Ta2PtAl (space group P4mm) was studied in DFT (r2SCAN), where its plasma frequency equals 4.01 eV, its rms Fermi velocity equals 4.91 ×10⁵ m/s, its resistivity times mean free path equals 16.0 ×10⁻¹⁶ Ω m², its lowest plasma frequency equals 3.93 eV, its highest plasma frequency equals 4.05 eV and its resistivity times mean free path along best axis equals 14.9 ×10⁻¹⁶ Ω m².
orthorhombic Pd$_{14}$ZnAs (space group Amm2) was studied in DFT (r2SCAN), where its plasma frequency equals 3.09 eV, its rms Fermi velocity equals 2.26 ×10⁵ m/s, its resistivity times mean free path equals 13.3 ×10⁻¹⁶ Ω m², its lowest plasma frequency equals 2.77 eV, its highest plasma frequency equals 3.31 eV and its resistivity times mean free path along best axis equals 12.2 ×10⁻¹⁶ Ω m².
Within r²SCAN+rVV10, Sr3Y3ScTe8 (space group R-3m) is found to have a plasma frequency of 2.79 eV, a rms Fermi velocity of 5.47 ×10⁵ m/s, a resistivity times mean free path of 35.9 ×10⁻¹⁶ Ω m², a lowest plasma frequency of 2.47 eV, a highest plasma frequency of 2.93 eV and a resistivity times mean free path along best axis of 33.6 ×10⁻¹⁶ Ω m².
tetragonal Co$_{3}$B (space group I$\bar{4}$) was studied in DFT (r2SCAN), where its plasma frequency equals 3.32 eV, its rms Fermi velocity equals 2.37 ×10⁵ m/s, its resistivity times mean free path equals 16.0 ×10⁻¹⁶ Ω m², its lowest plasma frequency equals 3.17 eV, its highest plasma frequency equals 3.59 eV and its resistivity times mean free path along best axis equals 14.6 ×10⁻¹⁶ Ω m².
Within DFT (r2SCAN), orthorhombic SrMgAl$_{2}$Sn (space group Imm2) is found to have a plasma frequency of 3.05 eV, a rms Fermi velocity of 5.50 ×10⁵ m/s, a resistivity times mean free path of 31.2 ×10⁻¹⁶ Ω m², a lowest plasma frequency of 2.58 eV, a highest plasma frequency of 3.48 eV and a resistivity times mean free path along best axis of 26.0 ×10⁻¹⁶ Ω m².
Within r²SCAN+rVV10, rhombohedral Ac$_{2}$Ga$_{2}$S (space group R$\bar{3}$m) is found to have a plasma frequency of 2.86 eV, a rms Fermi velocity of 4.86 ×10⁵ m/s, a resistivity times mean free path of 31.0 ×10⁻¹⁶ Ω m², a lowest plasma frequency of 2.64 eV, a highest plasma frequency of 3.24 eV and a resistivity times mean free path along best axis of 24.5 ×10⁻¹⁶ Ω m².
Within DFT (r2SCAN), orthorhombic La$_{6}$Au$_{2}$In (space group Immm) is found to have a plasma frequency of 1.89 eV, a rms Fermi velocity of 1.87 ×10⁵ m/s, a resistivity times mean free path of 28.2 ×10⁻¹⁶ Ω m², a lowest plasma frequency of 1.74 eV, a highest plasma frequency of 2.14 eV and a resistivity times mean free path along best axis of 22.8 ×10⁻¹⁶ Ω m².
tetragonal Mg$_{3}$AgAu$_{2}$ (space group P4/mmm) was studied in DFT (r2SCAN), where its plasma frequency equals 8.07 eV, its rms Fermi velocity equals 12.8 ×10⁵ m/s, its resistivity times mean free path equals 9.99 ×10⁻¹⁶ Ω m², its lowest plasma frequency equals 7.87 eV, its highest plasma frequency equals 8.17 eV and its resistivity times mean free path along best axis equals 9.66 ×10⁻¹⁶ Ω m².
Within DFT (r2SCAN), orthorhombic Y$_{6}$Pd$_{5}$Au (space group Immm) is found to have a plasma frequency of 5.70 eV, a rms Fermi velocity of 6.71 ×10⁵ m/s, a resistivity times mean free path of 10.6 ×10⁻¹⁶ Ω m², a lowest plasma frequency of 5.50 eV, a highest plasma frequency of 5.90 eV and a resistivity times mean free path along best axis of 10.0 ×10⁻¹⁶ Ω m².
Within DFT (r2SCAN), hexagonal K$_{6}$InO$_{4}$ (space group P6$_{3}$mc) is found to have a plasma frequency of 1.35 eV, a rms Fermi velocity of 4.42 ×10⁵ m/s, a resistivity times mean free path of 126 ×10⁻¹⁶ Ω m², a lowest plasma frequency of 0.50 eV, a highest plasma frequency of 2.23 eV and a resistivity times mean free path along best axis of 48.0 ×10⁻¹⁶ Ω m².
Within DFT (r2SCAN), rhombohedral Nb$_{2}$Cr$_{3}$Ga (space group R$\bar{3}$m) is found to have a plasma frequency of 4.14 eV, a rms Fermi velocity of 3.96 ×10⁵ m/s, a resistivity times mean free path of 11.8 ×10⁻¹⁶ Ω m², a lowest plasma frequency of 3.93 eV, a highest plasma frequency of 4.24 eV and a resistivity times mean free path along best axis of 11.0 ×10⁻¹⁶ Ω m².
Within r²SCAN+rVV10, monoclinic La$_{3}$Ge$_{3}$Cl$_{2}$ (space group C2/m) is found to have a plasma frequency of 1.85 eV, a rms Fermi velocity of 3.46 ×10⁵ m/s, a resistivity times mean free path of 52.1 ×10⁻¹⁶ Ω m², a lowest plasma frequency of 0.63 eV, a highest plasma frequency of 2.82 eV and a resistivity times mean free path along best axis of 23.5 ×10⁻¹⁶ Ω m².